When MgGeO3 in C2/m is calculated with MACE-MPA-0 (machine-learned potential), the minimum optical phonon frequency ω_min at the Γ point (imaginary modes negative) is 131.6 cm-1.
When In₃Ga₂P₃As₂ in R3m is calculated with MACE-MPA-0 (machine-learned potential), the minimum optical phonon frequency ω_min at the Γ point (imaginary modes negative) is 38.02 cm-1.
When BiInSe₃ in P2₁/m is calculated with PET-OMat-S+D3(BJ) (machine-learned potential), the minimum optical phonon frequency ω_min at the Γ point (imaginary modes negative) is 41.63 cm-1.
When Ta₂S₅ in Pmmn is calculated with DFT-PBEsol, the minimum optical phonon frequency ω_min at the Γ point (imaginary modes negative) is 21.47 cm-1.
When BiSbSeTe₂ in R3m is calculated with PBE+D3(BJ), the minimum optical phonon frequency ω_min at the Γ point (imaginary modes negative) is 47.76 cm-1.
When Ge₂BiSbTe₅ in Cm is calculated with PET-MAD-S 1.6 (machine-learned potential), the minimum optical phonon frequency ω_min at the Γ point (imaginary modes negative) is -89.01 cm-1.
We ran DFT-PBEsol on Mo₂AsP in Pmn2₁ and found that its minimum optical phonon frequency ω_min at the Γ point (imaginary modes negative) is 139.8 cm-1.
We ran DFT-PBE on TaNbN2 in Amm2 and found that its minimum optical phonon frequency ω_min at the Γ point (imaginary modes negative) is 167.3 cm-1.
We ran DFT-PBE on AgCuNiSn in F4̄3m and found that its minimum optical phonon frequency ω_min at the Γ point (imaginary modes negative) is 122.3 cm-1.
When Ti₂GaAl in Pmmm is calculated with DFT-PBE, the minimum optical phonon frequency ω_min at the Γ point (imaginary modes negative) is 143.8 cm-1.
We ran PET-OMAD-S (machine-learned potential) on Ga₂Al₃AsSb₄ in Imm2 and found that its minimum optical phonon frequency ω_min at the Γ point (imaginary modes negative) is 45.60 cm-1.
When Ga₃Al₂P₃As₂ in R3m is calculated with DFT (LDA), the minimum optical phonon frequency ω_min at the Γ point (imaginary modes negative) is 53.11 cm-1.
We ran MACE-MPA-0 (machine-learned potential) on YSc2AlN4 in R3m and found that its minimum optical phonon frequency ω_min at the Γ point (imaginary modes negative) is 118.2 cm-1.
We ran PET-OMat-S (machine-learned potential) on WMo₃N₄ in P6̄m2 and found that its minimum optical phonon frequency ω_min at the Γ point (imaginary modes negative) is 106.0 cm-1.
We ran PET-MAD-S 1.6 (machine-learned potential) on TaNbWC₃ in Imm2 and found that its minimum optical phonon frequency ω_min at the Γ point (imaginary modes negative) is -38.88 cm-1.
When YSc4N5 in C2/m is calculated with DFT-PBE, the minimum optical phonon frequency ω_min at the Γ point (imaginary modes negative) is 174.1 cm-1.
When Ta₂W₂Mo in I4mm is calculated with PET-MAD-S 1.6 (machine-learned potential), the minimum optical phonon frequency ω_min at the Γ point (imaginary modes negative) is 88.53 cm-1.
When Sn₄Se₃S₅ in Cm is calculated with MACE-MPA-0+D3(BJ) (machine-learned potential), the minimum optical phonon frequency ω_min at the Γ point (imaginary modes negative) is 61.06 cm-1.
We ran PET-OMAD-S (machine-learned potential) on In₂PAs in I4̄2d and found that its minimum optical phonon frequency ω_min at the Γ point (imaginary modes negative) is 56.72 cm-1.
We ran PET-MAD-S 1.6 (machine-learned potential) on Hf₂ZrTi₂N₅ in I4/mmm and found that its minimum optical phonon frequency ω_min at the Γ point (imaginary modes negative) is 86.67 cm-1.
We ran DFT-PBEsol on Ti₂CO in R3̄m and found that its minimum optical phonon frequency ω_min at the Γ point (imaginary modes negative) is 248.1 cm-1.
When ScBiSb2Te6 in Pm is calculated with PET-OMAD-S+D3(BJ) (machine-learned potential), the minimum optical phonon frequency ω_min at the Γ point (imaginary modes negative) is 44.86 cm-1.
We ran DFT-PBEsol on Ru2Cu3Al5 in C2/m and found that its minimum optical phonon frequency ω_min at the Γ point (imaginary modes negative) is 85.58 cm-1.
We ran DFT-PBE on Sr₂HfTiO₆ in I4/m and found that its minimum optical phonon frequency ω_min at the Γ point (imaginary modes negative) is -40.13 cm-1.
We ran PET-OMat-S (machine-learned potential) on Mn₂SSe in P3m1 (remark: not the ground state) and found that its minimum optical phonon frequency ω_min at the Γ point (imaginary modes negative) is 60.58 cm-1.
We ran MACE-MPA-0 (machine-learned potential) on Ti₃CN₂ in C2/c and found that its minimum optical phonon frequency ω_min at the Γ point (imaginary modes negative) is 177.3 cm-1.
We ran DFT-PBE on yttrium orthoniobate in P2₁ and found that its minimum optical phonon frequency ω_min at the Γ point (imaginary modes negative) is 99.72 cm-1 and its average high-frequency dielectric constant is 5.412.
We ran DFT-PBEsol on Sr₂HfRuO₆ in I4/m and found that its minimum optical phonon frequency ω_min at the Γ point (imaginary modes negative) is -35.80 cm-1.
We ran SevenNet-0 (machine-learned potential) on VWN2 in Imm2 and found that its minimum optical phonon frequency ω_min at the Γ point (imaginary modes negative) is 133.2 cm-1.
When ZrNiSi₂ in Pmn2₁ is calculated with DFT-PBE, the minimum optical phonon frequency ω_min at the Γ point (imaginary modes negative) is 96.00 cm-1.
When NiIn₄ in Ccce is calculated with DFT-PBEsol, the minimum optical phonon frequency ω_min at the Γ point (imaginary modes negative) is 28.79 cm-1.
When Ni₂Au in C2/m is calculated with EAM (force field), the minimum optical phonon frequency ω_min at the Γ point (imaginary modes negative) is 54.05 cm-1.